formula & symmetry & system & method & remark & result \\
\hline
HfZrTiN3 & Imm2 & neutral missing hafnium atom (v_Hf), 30-atom host supercell & r²SCAN+SOC & - & near-Fermi-level density of states (DOS, window half-width ≈ 0.4 eV) 0.263 states/eV per atom \\
FePd2Co3Ni3 & P31m & - & optB88-vdW & - & near-Fermi-level density of states (DOS, window half-width ≈ 0.4 eV) 1.109 states/eV per atom; spin polarisation of the electronic states near the Fermi level -60.44 %; maximum local spin moment 2.713 μ_B \\
NbVN2 & P-6 & - & DFT (PBEsol) & - & near-Fermi-level density of states (DOS, window half-width ≈ 0.4 eV) 0.257 states/eV per atom \\
Pt2GeSi & Pmn2_1 & - & DFT (r2SCAN) & - & near-Fermi-level density of states (DOS, window half-width ≈ 0.4 eV) 0.251 states/eV per atom \\
Pt2Bi3Sb & R-3 & substitutional aluminum impurity at the antimony site (Al_Sb), on 1 of 4 sublattice sites & DFT (PBEsol) & - & near-Fermi-level density of states (DOS, window half-width ≈ 0.4 eV) 0.407 states/eV per atom \\
Pt2SSe2Te & Pm & substitutional bismuth impurity at the selenium site (Bi_Se) (site 1 of 2), 25% Bi doping & DFT (LDA) & - & near-Fermi-level density of states (DOS, window half-width ≈ 0.4 eV) 0.267 states/eV per atom \\
HfW2NbO8 & P2/m & neutral O vacancy (next to 2 Nb and 1 W), 24-atom cell & DFT (PBEsol) & - & near-Fermi-level density of states (DOS, window half-width ≈ 0.4 eV) 0.363 states/eV per atom \\
Co3Pt2Al & P2/m & substitutional zinc impurity at the platinum site (Zn_Pt) (site 1 of 3), 25% Zn doping & WC & - & near-Fermi-level density of states (DOS, window half-width ≈ 0.4 eV) 1.173 states/eV per atom; spin polarisation of the electronic states near the Fermi level -63.68 %; total spin moment m_s of the cell 8.941 μ_B; maximum local spin moment 1.454 μ_B \\
Fe2PdCo3Ni3 & P31m & - & optB88-vdW & - & near-Fermi-level density of states (DOS, window half-width ≈ 0.4 eV) 1.188 states/eV per atom; spin polarisation of the electronic states near the Fermi level -56.39 %; maximum local spin moment 2.513 μ_B \\
Ta3NbN4 & Pmm2 & substitutional zirconium impurity at the tantalum site (Zr_Ta) (site 2 of 3), on 1 of 12 sublattice sites & DFT (PBEsol) & doubtful & near-Fermi-level density of states (DOS, window half-width ≈ 0.4 eV) 0.164 states/eV per atom \\
NiAs-type PtBi & P6_3/mmc & substitutional tin impurity at the bismuth site (Sn_Bi), 6.25% Sn doping & DFT (PBEsol) & - & near-Fermi-level density of states (DOS, window half-width ≈ 0.4 eV) 0.457 states/eV per atom \\
ullmannite-type PdSbS & P213 & Ge substituting for Sb, 1 in 8 & DFT (PBE) & doubtful & near-Fermi-level density of states (DOS, window half-width ≈ 0.4 eV) 0.409 states/eV per atom \\
zinc-blende SnGe & - & substitutional bismuth impurity at the tin site (Bi_Sn), on 1 of 16 sublattice sites & AM05 & - & near-Fermi-level density of states (DOS, window half-width ≈ 0.4 eV) 0.124 states/eV per atom \\
GaSn & I-4m2 & - & DFT (PBE) & - & near-Fermi-level density of states (DOS, window half-width ≈ 0.4 eV) 0.515 states/eV per atom \\
TiCuAl4 & P4/nmm & substitutional vanadium impurity at the titanium site, on 1 of 4 sublattice sites & DFT (LDA) & - & near-Fermi-level density of states (DOS, window half-width ≈ 0.4 eV) 0.685 states/eV per atom; total spin moment m_s of the cell 0.004 μ_B; maximum local spin moment 0.007 μ_B \\
IrCuAl4 & I422 & neutral copper on the iridium site (Cu_Ir), 24-atom host supercell & DFT (PBEsol) & - & near-Fermi-level density of states (DOS, window half-width ≈ 0.4 eV) 0.391 states/eV per atom \\
TiN & P6_3/mmc & substitutional chlorine impurity at the nitrogen site (Cl_N), on 1 of 18 sublattice sites & DFT (r2SCAN) & - & near-Fermi-level density of states (DOS, window half-width ≈ 0.4 eV) 0.412 states/eV per atom \\
MoSi3C4 & P3m1 & substitutional phosphorus impurity at the carbon site (P_C) (site 4 of 4), on 1 of 16 sublattice sites & rSCAN & - & near-Fermi-level density of states (DOS, window half-width ≈ 0.4 eV) 0.251 states/eV per atom \\
NbTaTi2O8 & C2/m & - & DFT (PBE) & doubtful & near-Fermi-level density of states (DOS, window half-width ≈ 0.4 eV) 0.453 states/eV per atom; spin polarisation of the electronic states near the Fermi level 40.48 % \\
SnGe3 & P-4m2 & - & rVV10 & - & near-Fermi-level density of states (DOS, window half-width ≈ 0.4 eV) 0.113 states/eV per atom; mixing enthalpy (reference states: Ge and Sn, both in space group Fd-3m) 37.70 meV atom⁻¹ \\
Al2NP & C222 & under +0.8% of biaxial strain in the (110) plane (on the ordered crystal's own axes) & DFT (r2SCAN) & doubtful & near-Fermi-level density of states (DOS, window half-width ≈ 0.4 eV) 0.048 states/eV per atom \\
Nb12Al2GaSn & Fm-3 & - & DFT (r2SCAN) & - & near-Fermi-level density of states (DOS, window half-width ≈ 0.4 eV) 1.167 states/eV per atom; ΔH_mix relative to Nb6AlGa (Pm-3) and Nb6AlSn (Pm-3) 0.195 meV atom⁻¹ \\
TiSSe & P3m1 & - & DFT (LDA) & - & near-Fermi-level density of states (DOS, window half-width ≈ 0.4 eV) 0.305 states/eV per atom \\
ScTaC2 & P6_3/mmc & neutral scandium on the tantalum site (Sc_Ta), 32-atom host supercell & RPBE & - & near-Fermi-level density of states (DOS, window half-width ≈ 0.4 eV) 0.213 states/eV per atom \\